Ba2HfSe4 (space group I4/mmm) was studied in PBEsol+D3(BJ), where its hole mass (harmonic mean over directions) equals 0.691 m_e, its shear modulus (Hill average) equals 26.97 GPa, its Young's modulus (Hill average) equals 70.06 GPa, its elastic constant C11 equals 126.7 GPa and its elastic constant C12 equals 21.40 GPa.